* WMo2S3Se3 (Cm, no. 8), free-standing 2D crystal, 1 layer: HSE06@PBE calculated Eg 2.22 eV
* CaCdS2O8 (Amm2, no. 38): vdW-DF2 calculated Eg 3.51 eV